First-principles data

Formula  Space group  System  Functional  Density of states within about 0.2 eV of the Fermi energy [states/eV per atom]
AlNi4Hf2Mg(10-10) slab  #164  slab thickness = 10.7 Å  HSEsol  0.415
Sc5SbSe5(100) slab  #12  slab thickness = 17.3 Å  r²SCAN  0.408
Pt4Rh(110) slab  #87  slab thickness = 8.7 Å  SOGGA  1.785
NiGeP3(010) slab  #9  slab thickness = 15.8 Å  HISS  0.197